Simulation summary

Q: What does PBEsol give for Sc2In3Al2N7 (R3m) (+1.5% uniaxial strain along [0001])?
A: The V/N is 11.1 Å3/atom.

Task: estimate the PBEsol result for hexagonal calcium gold arsenide CaAuAs (P63/mmc) ((10-10) biaxial strain, ε = -1%).
Answer: V/N 21.5 Å3/atom